{"formula": "SrSe(100) covered by LiBr(100)", "xc": "r2SCAN+rVV10 with HSE06 band edges", "band offset VBM(film) − VBM(substrate) [eV]": -1.98, "band offset CBM(film) − CBM(substrate) [eV]": 1.22}
{"formula": "TeO2(110) covered by trigonal La2O3(0001)", "xc": "r2SCAN+rVV10 with HSE06 band edges", "band offset VBM(film) − VBM(substrate) [eV]": -0.419, "band offset CBM(film) − CBM(substrate) [eV]": 0.730}
{"formula": "RbHoSe2(0001) covered by cubic CdSe(111)A, fit 2", "xc": "r2SCAN+rVV10 with HSE06 band edges", "remark": "4f levels left out", "band offset VBM(film) − VBM(substrate) [eV]": -0.550, "band offset CBM(film) − CBM(substrate) [eV]": -1.72}
{"formula": "Fm-3m CsF(100) on F-43m GaN(110)", "xc": "r2SCAN+rVV10 with HSE06 band edges", "band offset VBM(film) − VBM(substrate) [eV]": -1.50, "band offset CBM(film) − CBM(substrate) [eV]": 2.84}
{"formula": "P63mc CdS(10-10) on P63mc CdBr2(0001) [4H polytype]", "xc": "r2SCAN+rVV10 with HSE06 band edges", "band offset VBM(film) − VBM(substrate) [eV]": 1.59, "band offset CBM(film) − CBM(substrate) [eV]": -0.102}
{"formula": "Sr2TiO4(001) covered by NaBr(100)", "xc": "r2SCAN+rVV10 with HSE06 band edges", "band offset VBM(film) − VBM(substrate) [eV]": -1.07, "band offset CBM(film) − CBM(substrate) [eV]": 0.730}
{"formula": "BaSnO3(100) covered by Si2N2O(010)", "xc": "r2SCAN+rVV10 with HSE06 band edges", "band offset VBM(film) − VBM(substrate) [eV]": 0.822, "band offset CBM(film) − CBM(substrate) [eV]": 4.89}
{"formula": "Ba2MgWO6(110) covered by KZnF3(110), fit 2", "xc": "r2SCAN+rVV10 with HSE06 band edges", "band offset VBM(film) − VBM(substrate) [eV]": -1.57, "band offset CBM(film) − CBM(substrate) [eV]": 0.523}